Simulation summary

* amorphous InGaZnO4, In atom (neighbours O at 2.11, 2.15, 2.17, 2.19 and 2.24 Å; nearest metal Zn at 3.13 Å; 2.07 Å from the defect) with the most spin in its sphere at an O vacancy (charge +1; the missing O was bonded to 3 In and 1 Ga; nearest metals In at 2.1 Å, In at 2.3 Å, Ga at 2.3 Å, In at 2.5 Å and Ga at 3.4 Å): LAK on r2SCAN geometries (remark: not checked against measurements; a learned potential made the glass; it may ionize in a larger cell; the isotropic part lacks core polarization; this form is never the stable one in HSE06) isotropic hyperfine constant A_iso of ¹¹⁵In 1351 MHz, ¹¹⁵In HFCC (smallest-magnitude principal component) 1323 MHz, ¹¹⁵In hyperfine interaction along the principal axis of second-strongest coupling 1324 MHz, principal hyperfine parameter A_ii of ¹¹⁵In (largest in magnitude) 1406 MHz